Computed values

an isolated pair of neutral F and Au atoms, lowest electronic state found, relative to the separate atoms by scalar-relativistic CCSD(T) (remark: not checked against measurements) => interatomic potential energy U(r) at r = 0.25 Å 6850.2 eV, interatomic potential energy U(r) at r = 0.3 Å 4399.8 eV, interatomic potential energy U(r) at r = 0.35 Å 2945.5 eV, interatomic potential energy U(r) at r = 0.4 Å 2053.1 eV, interatomic potential energy U(r) at r = 0.45 Å 1472.9 eV, interatomic potential energy U(r) at r = 0.5 Å 1073.3 eV
gas-phase reaction SiEt4 + NH3 → SiEt3(NH2) + C2H6 by ωB97M-V//PBE0-D3(BJ) (remark: not checked against measurements; the barrier from the reactants' complex may be much higher) => one-step enthalpic barrier at 298 K, measured from the isolated reactants 223.1 kJ/mol, single-step activation free energy from separated reactants at 298 K and 1 bar 267 kJ/mol, single-step activation free energy from separated reactants at 500 K and 1 bar 296 kJ/mol, single-step activation free energy from separated reactants at 700 K and 1 bar 324 kJ/mol
reaction Mo(CH2CCH2)Cp(CO)2* → MoCp(CO)2* + CH2CCH2* on Mo(111) by optB88-vdW//rev-vdW-DF2 (remark: this method puts whole depositions too far uphill) => ΔE of reaction with adsorbates at infinite separation -0.11 eV
elementary step SiH2Cl2* + * → SiH2Cl* + Cl* on W(110) by harmonic transition-state theory on rev-vdW-DF2 (remark: this method missed its lab check on barriers; it probably has a faster way to split) => log₁₀ of the forward rate constant kf (s⁻¹) at 200 °C 12.5, log₁₀ of the forward rate constant kf (s⁻¹) at 300 °C 12.6, log₁₀ of the forward rate constant kf (s⁻¹) at 400 °C 12.6, base-10 logarithm of the per-site reverse rate constant in s⁻¹ at 300 °C and unit coverages 5.5, reactive sticking coefficient at 300 °C (log10) 0.0
Y–Si co-doped polar o-phase HfO2 (Pca2_1) with Y on 12.5% and Si on 6.25% of cation sites, compensated by vacancies on 3.12% of O sites, stress-free, one Hf26Y4Si2O62 SQS, monodomain, 1 = long axis, 3 = polarization direction with fluorite as the nonpolar reference by DFT (LDA) (remark: not checked against measurements) => elastic constant C44 69 GPa, elastic constant C55 57 GPa, elastic constant C66 96 GPa
a-InGaZnO4 (cooling rate 270 K/ps), O atom (bonded to 1 In, 1 Ga and 2 Zn; 3.85 Å from the defect) at an O vacancy holding one H (charge +1; as H on metal; the missing O was bonded to 1 In, 1 Ga and 2 Zn; nearest metals Ga at 1.9 Å, In at 2.2 Å, Zn at 2.3 Å, Zn at 2.5 Å and Zn at 3.6 Å) by DFT-r2SCAN (remark: such values missed their lab check; a learned potential made the glass; includes a lasting rearrangement of the glass) => nuclear quadrupole coupling constant C_Q of ¹⁷O -2.52 MHz, ηQ 0.68
Ti-terminated rock-salt TiN(111) / C54 TiSi2(001) junction, bottom layer first, surface-cell ratio 7:3, at most 2.3% strain, each crystal's close-packed direction rotated by 18° relative to that of the one below, lattice parameters ordered a < b < c by DFT-r2SCAN (remark: an idealized interface) => net Bader charge of the lower TiN layer normalised by area 4.9 e/nm², net charge per unit area of the upper TiSi2 from Bader analysis -4.9 e/nm²
monoclinic HfO2 in P2_1/c, iridium interstitial, N↑ − N↓ equivalent to 0 μB at q = +1 and 1 μB at q = 0 by DFT-r2SCAN (remark: one charge is never the lowest (negative U); from an extrapolated curve; such barriers missed their lab check, and real ones can be far lower) => classical barrier to electron trapping by the defect in charge state +1, from configuration-coordinate curves 0.18 eV, activation barrier for capture of an electron at charge +1, Marcus model 0.20 eV